First-principles data

compound; symmetry; theory; calculated E_g [eV]
MgHg3TeSe3; Cm; GGA-PBEsol; 0.0